When the reaction HfCp(NMe2)3 → Hf(C5H5)(NMe2)2* + NMe2* (HfCp(NMe2)3 = (cyclopentadienyl)tris(dimethylamido)hafnium) at a full inhibitor layer of 1,3-dimethylimidazol-2-ylidene (bound by IMe → C5H7N2* + ½ H2; 3.4 per nm²) on bare Cu(111) (1.48 nm² cell, gas at 10 Pa) is calculated with transition-state theory on optB88-vdW//r2SCAN+rVV10 (remark: not checked against measurements; a surface atom is drawn up, over an unknown barrier; from a constrained structure, not a true saddle; the final products' energy is unknown; with estimated vibrations), the log10 of the site-normalized net reaction rate in s⁻¹ at 150 °C, with competing channels neglected is -31.5, the log10 of the site-normalized net reaction rate in s⁻¹ at 250 °C, with competing channels neglected is -26.5 and the log10 of the site-normalized net reaction rate in s⁻¹ at 350 °C, with competing channels neglected is -23.1. When an N atom (bonded to 4 Ga at 1.95 to 1.96 Å; 6.1 Å into the GaN from the interface at the N face (000-1) of GaN) in a stack of Al₂SiO₅ on (0001) GaN is calculated with HSE06 ΔSCF (remark: atoms' shifts narrowly missed their lab check; one small model of the interface), the ΔE_B(N 1s) referenced to the average line position inside the GaN is 0.01 eV. When an O atom (bonded to 2 In and 2 Zn; 3.65 Å from the defect) at an O vacancy holding one H (charge -1; as H on metal; the missing O was bonded to 1 Ga and 2 Zn; nearest metals In at 1.6 Å, In at 1.8 Å, Zn at 1.9 Å, Zn at 3.5 Å and In at 3.6 Å) in amorphous In-Ga-Zn-O (In:Ga:Zn = 5:1:3) is calculated with LAK on r2SCAN geometries (remark: such values missed their lab check; a learned potential made the glass; it may ionize in a larger cell; metals trap two of the electrons, and in HSE06 such forms are almost never as stable as charge +1), the oxygen-17 quadrupolar coupling C_Q is 0.73 MHz. We ran r2SCAN+rVV10 on an O atom (in CHO2; bonded to C, and to Hf of the surface; one of 2 alike) of reacted HCOOH (split into CHO2 (on Hf) and H (on O)) on hydroxylated m-HfO₂(1̄11) slab with 2.3 singly coordinated and 2.3 bridge-bonded OH groups per nm² of surface (coverage = 0.76/nm2) (remark: other products may be lower) and found that its r(O-C) is 1.25 angstrom, its distance from adsorbate O to the bonded surface Hf atom is 2.22 angstrom and its height above the topmost non-hydrogen atom of the adsorbate-free surface is 0.3 angstrom. We ran B2GP-PLYP-D3(BJ)//ωB97X-D3(BJ) on the H⁻ + Ag channel in DEA to gaseous AgH (remark: not checked against measurements) and found that its thermochemical threshold E_th(0 K) is 1.65 eV. We ran PW6B95-D3(BJ) on a saddle from the learned potential OrbMol-v2 on the ligand-exchange reaction NbCl₅ + Al(N(CH₃)₂)3 → Nb(N(CH₃)₂)Cl₄ + Al(N(CH₃)₂)2Cl in the gas phase (remark: not checked against measurements; DFT didn't confirm this saddle) and found that its electronic energy of the transition state for step 2 of 2 on the singlet pathway relative to the separated reactants is -98.9 kJ mol⁻¹. We ran PBEsol ΔSCF on r2SCAN geometries on the hafnium-fluorine pair (Hf_In–Fᵢ) in monoclinic InGaZnO₄ (P2/m, no. 10) (Ga and Zn ordered in rows, charge 0, on the In site with 6 O at 2.17 to 2.23 Å, atom: F with 1 Hf at 2.20 Å, 7 O at 2.27 to 2.69 Å, 2 Zn at 2.29 Å, 1 Ga at 2.32 Å and 2 In at 2.54 to 2.55 Å, part of the defect) (remark: such values missed their lab check, which had only other elements) and found that its F 1s core-level shift with respect to F_O in the +1 charge state is -1.80 eV. We ran r2SCAN-D4//ωB97X-D3(BJ) on the gas-phase ion-pair formation e⁻ + Si(OMe)3(StBu) → Si(OMe)2(StBu)⁺ + OCH3⁻ + e⁻ (remark: not checked against measurements) and found that its thermochemical threshold E_th(0 K) is 9.27 eV. We ran rev-vdW-DF2 on the band of the skeletal bend at Si bonded to C and three O (the lower in wavenumber of 2 such; 2 modes per cell) at the reacting site after the step O-H* + SiPh(OMe)3 → O-SiPh(OMe)2* + MeOH on amorphous SiO2 with 4.1 OH per nm² (1.5 nm² cell) (remark: not checked against measurements; one small patch, and a learned potential made the glass; the product may have lower forms; less sure, as it couples to atoms that were held) and found that its IR intensity per cell from the dynamic dipole normal to the surface is 22 km/mol. When the reaction GeH4(g) → GeH3* + H* (dissociative adsorption) at two neighbouring rebonded atoms at a step's foot (bare Si and bare Si) on clean Si(001)-(2×1) with rebonded SB steps (slab model with a 4.73 nm² lateral cell) is calculated with r2SCAN+rVV10 (remark: a structure isn't fully relaxed; the steps were kept buckled, though a level form with spins is lower in some methods), the change in zero-point energy from the separated reactants to the product is 0.07 eV. We ran optB86b-vdW on r2SCAN geometries on an interstitial lithium atom (Liᵢ) in cubic WN (Pm3̄m, no. 221) (remark: not checked against measurements) and found that its E_sol(Li) vs. bulk Li is -1.87 eV. When Al/F co-substituted rutile TiO₂ (1 Ti-site Al and 1 O-site F per 8 f.u.) (most stable candidate in the search, +2% biaxially strained (001) layer with Cm symmetry, rutile prototype axes with b ≥ a, monodomain at 0 K with no strain relaxation) is calculated with r2SCAN+rVV10 with PBEsol's Born charges and ε∞ (remark: this method missed its lab check; the cell is polar, so this may be a frozen ferroelectric's response; undoped rutile TiO2 comes out much too soft), the cross-plane relative permittivity ε_r from the D–E chord between ±1 MV/cm is 133, the polarisation response to a 1 MV/cm field normal to the film, in the less polarisable sense is 10.21 μC cm⁻² and the ESD (1 MV/cm, field normal to film, stiffer sense) is 4.63 J/cm³. We ran r2SCAN ΔSCF on r2SCAN+rVV10 geometries on a B atom (bonded to 3 Cl, and to Si of the surface) of intact adsorbed BCl3 on TiSi₂(001) (Strukturbericht C54, clean surface) (coverage = 0.64/nm2) (remark: not checked against measurements; the thin slab distorts; the surface is metastable, as it has a lower form) and found that its B 1s binding energy shift relative to B bonded to 3 Cl in gas-phase BCl₃, with the work function of the adsorbate-free surface added is -4.69 eV, its initial-state B 1s binding energy shift (vs. B bound to 3 Cl in gaseous BCl₃, work function of the adsorbate-free surface added) is -1.66 eV and its final-state (FS) term of the B 1s CLS (ref. B bound to 3 Cl in BCl₃ gas, adsorbate-free surface WF added) is -3.03 eV. We ran HISS on silver on the silicon site (AgSi) in beta-Si₃N₄ (total magnetic moment 1 μB for q = -2 and 0 μB for q = -3) (remark: this method missed its lab check) and found that its (3-/2-) triple acceptor level above the valence band is 3.64 eV and its (3-/2-) triple acceptor level below the conduction band is 2.98 eV. We ran r2SCAN+rVV10 on GaN(101̄0) (initially clean) + 4.1 HCl(ads) per nm² (periodic surface cell, 0.99 nm² in area) (remark: from a provisional projection) and found that its mean H-N ICOHP for added hydrogen bonded to 1 N is -8.63 eV and its mean ICOBI per H–N bond, added H with 1 N neighbours is 0.83. We ran B3LYP-D4/C-PCM with no outer waters on [Ga(C₆H₄O₂)(H₂O)₄]+ (solvent: water) (octahedral, singlet, ligand bound by 2 phenolic O; ligand, in any protonation state: catecholate) and found that its highest ν_harm is 3800 cm^-1. When orthorhombic CaRhIn (Pnma, no. 62) (r²SCAN geometry, b < a < c setting) is calculated with r2SCAN + SOC, the average Fermi velocity is 5.72 ×10⁵ m/s. We ran transition-state theory on optB88-vdW//r2SCAN+rVV10 on the reaction C6H6 → C6H5* + H* (by C-H scission, with the H going to the surface's N) on bare TiN(100) (1.16 nm² cell, gas at 10 Pa) (remark: r2SCAN+rVV10 missed its lab check on sticking probabilities; its electronic state is in doubt; with estimated vibrations) and found that its log k (base 10, k in s⁻¹) for the surface reaction from the adsorbed state at 250 °C is -1.1. When an O vacancy with added N near the interface of amorphous Al2O3 on amorphous InGaZnO4 (6.4 Å into the amorphous InGaZnO4 from interface 1) is calculated with HSE06 hybrid DFT (remark: one site in one model; the defect moves or rebonds away from this site; a lower structure may be missing; includes a wider rearrangement of the stack; not checked against measurements), the passivation reaction energy referenced to N₂ molecules, with the Fermi level at mid-gap of amorphous InGaZnO₄ (negative = exothermic) is 1.47 eV and the ΔE of the reaction defect + NH₃ → passivated defect + 3/2 H₂ at E_F = midgap of amorphous InGaZnO₄ (ΔE < 0 exothermic) is 2.58 eV. When chromium on the aluminum site (CrAl) in monoclinic GaAl₇N₈ (Cm, no. 8) (alloy with ordered site occupancy, 4b crystallographic site with 4 adjacent nitrogen atoms, 1.89 Å away on average) is calculated with r2SCAN meta-GGA, the local magnetic moment on the Cr atom in charge state +2, within its PAW sphere is 1.04 Bohr magnetons, the local magnetic moment on the Cr atom in charge state +1, within its PAW sphere is 1.84 Bohr magnetons, the local magnetic moment on the Cr atom in charge state 0, within its PAW sphere is 2.52 Bohr magnetons, the local magnetic moment on the Cr atom in charge state -1, within its PAW sphere is 3.11 Bohr magnetons and the local magnetic moment on the Cr atom in charge state -2, within its PAW sphere is 3.51 Bohr magnetons. When the gas-phase dissociation Fe(chd)(CO)2 → Fe(chd)(CO) + CO (chd: 1,3-cyclohexadiene) is calculated with ωB97M-V//ωB97X-D3(BJ) (remark: not checked against measurements; a ground state's spin is unsure; spin-contaminated), the BDE(0 K) is 1.04 eV. We ran r2SCAN meta-GGA on a Zn atom (neighbours O at 1.96, 1.97, 1.98 and 2.06 Å; H at 1.85 Å; nearest metal Ga at 2.96 Å; 1.85 Å from the defect) at an O vacancy holding one H (charge 0; as H on metal; the missing O was bonded to 2 Ga and 1 Zn; nearest metals Ga at 1.6 Å, Ga at 1.8 Å, Zn at 2.2 Å, Ga at 2.9 Å and Ga at 3.1 Å) in amorphous Ga-Zn-O with Ga:Zn = 5:1 (remark: a learned potential made the glass; it may ionize in a larger cell; this form is never the stable one in HSE06) and found that its local s spin magnetization inside the PAW sphere is 0.007 electrons, its atomic p spin population (PAW sphere) is 0.007 electrons and its d-orbital spin population in the atom's PAW sphere is 0.008 electrons. When SiH3(NMe2) adsorbed on a free monolayer of h-BN (molecular adsorption, coverage 0.74 nm⁻²) is calculated with r2SCAN+rVV10 (remark: not checked against measurements), the adsorption energy, defined as E(adsorbate/surface) − E(surface) − E(free adsorbate) is -0.44 eV. We ran PBE0-D3(BJ)//ωB97X-D3(BJ) on gaseous (CF3CO)2O (name: trifluoroacetic anhydride) (remark: not checked against measurements) and found that its EA_vert is 0.77 eV and its vertical photodetachment energy of the anion is 2.84 eV. We ran transition-state theory on r2SCAN+rVV10 on one HF molecule in amorphous SiO₂ (OH/Si = 1/6, modeled as Si₃₆O₇₅H₆) (passing through a ring of 9 Si and 9 O at one periodic cell's bottleneck, centred 2.14 Å from the nearest atom of the undisturbed structure, closest contact 1.54 Å between H of the gas and O of the glass) (remark: not checked against measurements; the glass is a bond-switching model; uncertain by an order of magnitude or more; a real film may be far more permeable) and found that its log10 P at 200 °C for that cell (dilute-gas permeability P in mol/(m·s·Pa)) is -18.5 and its log10 P at 400 °C for that cell (dilute-gas permeability P in mol/(m·s·Pa)) is -17.5. We ran PBEsol ΔSCF on r2SCAN+rVV10 geometries on a C atom (bonded to N and 2 C; one of 2 alike) of intact adsorbed benzotriazole on Mo(110), with half a layer of O in threefold hollows (2×1) (coverage 0.89 per nm²) (remark: its lab check passed, but had no case like this) and found that its C 1s binding energy (referenced to the Fermi level, calibrated to one measured line) is 285.72 eV. When the nitrogen vacancy (VN) in wurtzite AlN (P6₃mc, no. 186) (total magnetic moment 1 μB for q = +2 and 0 μB for q = +1) is calculated with HSE06 + one-dimensional multiphonon theory (remark: such values missed their lab check badly, and real capture can be far faster), the direct multiphonon hole capture cross-section at 300 K, charge state +1 is 3.8e-19 cm², the direct multiphonon hole capture cross-section at 150 K, charge state +1 is 5.4e-20 cm², the direct multiphonon hole capture cross-section at 450 K, charge state +1 is 8.4e-19 cm², the nonradiative hole capture coefficient at 300 K, direct multiphonon emission, for a centre initially in charge state +1 is 3.5e-12 cm³/s and the E_a(σ_p) near 300 K, q = +1 before capture is 0.06 eV. We ran r2SCAN with HSE06 band edges on an interstitial hydrogen atom (Hᵢ) in alpha-Ga₂O₃ (R3̄c, no. 167) (best-case growth conditions for incorporation, μ_H = -0.71 eV with the elemental standard state as zero) (remark: not checked against measurements) and found that its formation energy at the VBM for charge state +1 is -1.82 eV, its formation energy at the VBM for charge state -1 is 7.79 eV and its formation energy (E_F = E_g/2) is 0.50 eV. We ran r2SCAN meta-GGA on a Zn atom (neighbours O at 1.96, 1.97 and 1.99 Å; H at 1.70 Å; nearest metal Ga at 2.98 Å; 1.7 Å from the defect) at an O vacancy holding two H (charge +2; as one H on metal and a hydroxyl; the missing O was bonded to 1 In, 1 Ga and 2 Zn; nearest metals Zn at 1.7 Å, Ga at 2.0 Å, Zn at 2.1 Å, In at 3.0 Å and Ga at 3.4 Å) in amorphous In-Ga-Zn-O (In:Ga:Zn = 3:1:2) (remark: such values missed their lab check; a learned potential made the glass; includes a lasting rearrangement of the glass) and found that its ⁶⁷Zn NQCC (C_Q) is -5.4 MHz and its quadrupolar asymmetry parameter η_Q is 0.49. When F atom elimination from AsHF₂ upon gas-phase electron capture to leave the AsHF⁻ anion is calculated with r2SCAN-D4//ωB97X-D3(BJ) (remark: not checked against measurements), the thermochemical threshold E_th(0 K) is 3.46 eV. We ran ωB97M-V//ωB97X-D3(BJ) on the gas-phase EI fragmentation SnCl₃I + e⁻ → [SnCl₃]⁺ + I + 2e⁻ (remark: not checked against measurements) and found that its thermochemical threshold E_th(0 K) is 11.01 eV. When the gas-phase reaction Si(vinyl)4 → SiH(vinyl)3 + C2H2 is calculated with ωB97M(2)//PBE0-D3(BJ) (remark: not checked against measurements), the single-step enthalpy barrier at 298 K is 377.0 kJ mol⁻¹.